First-principles data

Crystal, Case, Theory, Mean atomic volume [Å3/atom]
LiNbO3-type ZnGeO3, uniaxial strain ε = +2% along [11-20], LDA, 9.3